Relaxed structures from a DFT study of N on O's site next to interstitial Li in SiO2 (P3221)

They can include metastable forms and reference structures, such as a clean host or a free molecule. Learned potentials proposed many of the starting structures, and made any amorphous part.

A periodic cell (LiNO95Si48, charge -2), relaxed in HSE06:
145
Lattice="-12.2981 4.2602 0 -2.4596 -12.7805 0 7.3788 4.2602 10.8321" pbc="T T T"
Si -6.062 -10.54 0.007
Si -13.448 -6.244 0.012
Si -8.476 -6.233 0.024
Si -1.248 -2.085 0.033
Si -8.589 2.232 0.039
Si -6.018 -1.954 0.105
O -2.12 -6.084 0.617
O -11.973 -6.035 0.625
O -4.654 -10.306 0.727
O -7.037 -5.989 0.69
O -9.522 -1.728 0.652
O -12.085 2.411 0.712
O -7.133 2.487 0.662
O -4.677 -1.548 0.841
O -2.326 -2.645 1.041
O -4.59 -6.773 1.121
O -4.682 1.744 1.092
O -2.17 -10.916 1.168
O -9.506 -6.736 1.151
O -11.961 -2.504 1.154
O -7.094 -2.535 1.173
O -9.589 1.729 1.193
Si -10.977 -6.552 1.784
Si -6.01 -6.506 1.828
Si -1.124 -6.547 1.795
Si -8.532 -2.263 1.811
Si -11.038 1.986 1.848
Si -6.099 1.992 1.798
Si -3.613 -10.744 1.889
Si -3.584 -1.99 2.051
O -11.457 -7.962 2.37
O -6.555 -7.892 2.443
O -9.103 -3.635 2.432
O -4.134 -3.575 2.396
O -1.598 -7.92 2.472
O -6.639 0.64 2.472
O 0.802 -3.646 2.55
O -1.523 0.692 2.634
O -5.979 3.133 2.926
O -3.559 -9.531 2.959
O -10.912 -5.444 2.956
O -5.889 -5.424 3
O -1.063 -5.432 2.951
O -8.468 -1.157 2.98
O 1.357 -1.114 2.97
Si -2.861 -0.311 3.372
Si -7.471 -8.551 3.595
Si -2.577 -8.469 3.642
Si -9.989 -4.3 3.602
Si -4.993 -4.192 3.579
O -4.177 -1.39 3.607
Si -7.542 -0.014 3.636
Si -9.956 4.327 3.599
Si -0.148 -4.321 3.657
Li -0.214 0.093 3.789
O -3.55 1.058 4.101
O -3.488 -7.266 4.216
N 1.315 1.163 4.216
O -8.403 -7.427 4.275
O -10.928 -3.198 4.299
O -6.049 -3.206 4.302
O -8.507 1.097 4.288
O -1.11 -3.255 4.355
O -1.728 -0.747 4.633
O -9.013 -4.92 4.721
O -8.943 3.637 4.668
O -4.08 3.558 4.717
O 0.789 -4.968 4.796
O -4.054 -4.784 4.776
O -6.639 -0.622 4.81
O -1.714 -9.048 4.866
Si -3.579 2.119 5.28
Si -8.516 -6.287 5.406
Si -3.576 -6.179 5.4
Si -1.239 -2.053 5.417
Si -6.016 -2.001 5.368
Si -8.527 2.277 5.388
Si 1.31 2.287 5.395
Si 1.304 -6.337 5.455
O -2.144 2.379 5.987
O -7.068 2.473 6.039
O -7.08 -6.03 6.076
O -2.134 -5.989 6.096
O -9.547 -1.818 6.094
O 0.218 -1.744 6.066
O 2.762 2.603 6.08
O -4.682 -1.736 6.225
O -4.598 -6.698 6.541
O -7.062 -2.519 6.527
O -4.599 1.685 6.474
O -7.091 6.028 6.545
O 0.295 -6.812 6.618
O -2.201 -2.516 6.618
O 2.723 -2.383 6.551
O 0.346 1.855 6.654
Si -6.046 -6.505 7.211
Si -8.481 -2.297 7.211
Si 1.272 -2.171 7.211
Si -6.019 1.975 7.157
Si -1.147 2.016 7.198
Si 3.758 2.045 7.202
Si -1.151 -6.513 7.258
Si -3.631 -2.256 7.299
O -6.56 0.623 7.84
O 3.241 0.658 7.838
O -1.706 -7.855 7.939
O -8.986 -3.667 7.889
O 0.824 -3.569 7.884
O -1.628 0.632 7.882
O -4.058 4.883 7.862
O -4.106 -3.642 7.964
O -5.909 3.106 8.305
O -1.165 3.169 8.339
O -6.001 -5.392 8.376
O -1.032 -5.361 8.384
O 3.891 -5.424 8.363
O 1.341 -1.042 8.365
O 3.877 3.128 8.39
O -3.484 -1.147 8.46
Si -0.089 -4.233 9.035
Si -7.479 -0.015 8.995
Si -2.545 0.013 9.048
Si 2.349 0.04 9.029
Si -5.028 4.264 8.995
Si 2.368 -8.538 9.05
Si -5.092 -4.266 9.07
Si -0.2 4.248 9.05
O -5.971 5.393 9.622
O 1.439 -7.373 9.663
O 3.863 -3.167 9.655
O -6.037 -3.134 9.707
O -1.016 -3.098 9.702
O -3.492 1.149 9.679
O -1.143 5.382 9.705
O 1.515 1.181 9.779
O 3.31 -0.68 10.098
O -6.518 -0.607 10.143
O -4.196 -4.907 10.242
O 0.843 -4.885 10.175
O -1.598 -0.589 10.207
O -4.123 3.637 10.179
O 0.709 3.601 10.204
O 5.739 3.604 10.203
Si 3.801 -2.03 10.8
Si -3.587 2.272 10.83
